DFT results

Calculations on a Si atom (bonded to 1 O at 1.65 Å and 3 Si at 2.34 to 2.51 Å; 1.1 Å into the Si from the interface) in a stack of Si₄O₅N₂/Si(001) with r2SCAN ΔSCF on HSE06 geometries (remark: atoms' shifts narrowly missed their lab check; one small model of the interface; the frozen core made Si's shifts 12% too large in test molecules) yield a ΔBE(Si 2p) vs. the mean in the Si interior of 1.05 eV.
With r2SCAN-D4//ωB97X-D3(BJ), we obtain for the gas-phase dissociative ionization e⁻ + SnCl3(dmae) → SnCl2(dmae) + Cl⁺ + 2 e⁻ (dmae: 2-dimethylaminoethoxo) (remark: not checked against measurements) a 0 K thermochemical threshold energy of 16.56 eV.
Calculations on a sulfur–oxygen defect pair (S_{Si}–Oᵢ) in Si (elemental silicon) (charge +1, C1 symmetry, local vibrational mode: the highest of 2, an asymmetric Si-O-Si stretch) with r²SCAN yield a vibrational frequency in the harmonic approximation of 1102 cm^-1, an ω_harm (64-site cell, 1 k-point) of 1114 cm^-1 and an ω_harm (¹⁶O→¹⁸O at defect O) of 1053 cm^-1.
Calculations on interstitial H in a stack of orthorhombic Hf0.5Zr0.5O2 between W(001) electrodes with 6.0 more O per nm² (3.1 Å inside the electrode from interface 2, 7.5×10¹³ per cm²) with r²SCAN (remark: one site in one model; not checked against measurements) yield a formation energy at the Fermi energy of the electrode, using the H₂ molecule as the chemical potential reference of 0.68 eV.
Calculations on C-alloyed polar Pca2₁ Hf₀.₅Zr₀.₅O₂ with C on 6.25% of cation sites (stress-free, one quasi-random Hf15Zr15C2O64 cell, single domain, axis 1 the long one and 3 along the polarization as counted from fluorite) with r2SCAN+rVV10 (remark: not checked against measurements) yield a second-order elastic constant C44 of 78 GPa, a second-order elastic constant C55 of 78 GPa and a second-order elastic constant C66 of 109 GPa.
Calculations on a substitutional fluorine impurity (F_O) in amorphous InGaZnO₄ (at an O site originally bonded to Zn at 1.97 Å, Ga at 2.01 Å, In at 2.11 Å, In at 2.54 Å, Fermi level at the conduction band minimum, against ½F2 and ½O2) with HSE06 (relaxed in HSE06) (remark: a learned potential made the glass; not checked against measurements; one site in one model) yield a defect formation energy E^f[X^q] for q = +1 of -1.06 eV.
With r2SCAN ΔSCF on r2SCAN+rVV10 geometries, we obtain for an O atom (in Cl2HHfO2; bonded to H, O and Hf) of the adsorbed product of the step O-HfCl3* + H2O2 → O-HfCl2(OOH)* + HCl (earlier: HfCl4 binds at O-H and loses Cl as HCl) on SiO₂(101) (α-cristobalite, single SiOH: 4.9 nm⁻²) (coverage 0.61 per nm²) (remark: not checked against measurements; the product may have lower forms) an initial-state part of the O 1s shift (relative to O bonded to H and O in gaseous H2O2) of 1.93 eV.
Calculations on lutetium-doped Al₀.₈₃Sc₀.₁₇N, hexagonal BN-like polymorph with planarity enforced, 4.17% cation-site doping (stress-free, one quasi-random Al38Sc8Lu2N48 cell) with HSE06 on r2SCAN+rVV10 geometries (remark: not checked against measurements) yield a valence band top measured from that of the wurtzite phase, using anion alignment of 1.40 eV and a conduction band minimum relative to that of the wurtzite phase, anion-aligned of -0.31 eV.
Calculations on the gas-phase reaction e + Ru(C₂H₄)(CO) → CO⁺ + Ru(C₂H₄) + 2e with PBE0-D3(BJ)//ωB97X-D3(BJ) (remark: not checked against measurements; a ground state's spin is unsure) yield a 0 K thermochemical threshold energy of 16.03 eV.
Calculations on combined attack by HF(aq) and H₃O⁺(aq) on the SiON model cluster Si(NHSiH₃)(OSiH₃)(OH)-NHSiH₃ with rupture of the Si–N bond (3 further explicit waters, etchant at 1 mol/L, its parts already together, associative path) with r2SCAN-D4/SMD//B3LYP-D4 (remark: this method missed its lab check) yield a Gibbs free energy change from the separated reactants to the product complex at 25 °C of -69.0 kJ/mol.
With rev-vdW-DF2, we obtain for Ni(dmap) adsorbed on Ni/Si-terminated NiSi(111) (dmap: 1-dimethylamino-2-propoxide) (remark: this method missed its lab check) a formation energy referenced to solid Ni and gas-phase CH₄, H₂O, NH₃ and H₂ of 1.55 eV.
Calculations on NH3 adsorbed on fluorinated MgO(111), with 13.1 bridging F per nm² (coverage 1.09 per nm², intact) with r2SCAN+rVV10 yield a Bader charge on the adsorbate (net, positive for electron loss) of 0.03 e and a vacuum energy level shift on adsorption of -0.71 eV.
Calculations on fluorine interstitial (F_i) in amorphous In-Zn oxide with In:Zn = 1:2 (at a site where it rests at charge -1 as a fluoride ion, with F bonded to Zn at 1.98 Å, Zn at 2.03 Å, In at 2.22 Å, Fermi level at the conduction band minimum, against ½F2) with r²SCAN (remark: a learned potential made the glass; not checked against measurements; one site in one model) yield a defect formation energy E^f[X^q] for q = -1 of -2.85 eV.
Calculations on Ti(HCl)(NH)Cl2 adsorbed on N/Ti-terminated TiN(100) with r2SCAN+rVV10//rev-vdW-DF2 (remark: the same calculation in rev-vdW-DF2 missed its lab check; some starts fell apart, so it may be short-lived) yield an E_f (vs. Ti(s), HCl(g), NH₃(g), H₂(g)) of -6.13 eV.
Calculations on N₂O(ads) on Ru(0001) with detailed balance with unit sticking on optB88-vdW//rev-vdW-DF2 (remark: the same calculation in rev-vdW-DF2 missed its lab check on binding energies; some starts fell apart, so it may be short-lived) yield a log10 of the rate constant for desorption in s⁻¹ at 200 °C of 3.7, a log10 of the rate constant for desorption in s⁻¹ at 300 °C of 5.9 and a log10 of the rate constant for desorption in s⁻¹ at 400 °C of 7.5.
With r2SCAN + Landauer transport, we obtain for the [11̄0] Σ3 asymmetric tilt GB of face-centered cubic Au, boundary plane (221̄)/(001) (remark: this method missed its lab check) an areal resistance of 0.199 fΩ m², a mean probability of electron backscattering into the (221̄) grain for incidence from that grain of 15.0 %, a mean probability of electron backscattering into the (001) grain for incidence from that grain of 14.5 % and a Landauer conductance divided by cross-sectional area of 0.7418 ×10¹⁵ S/m².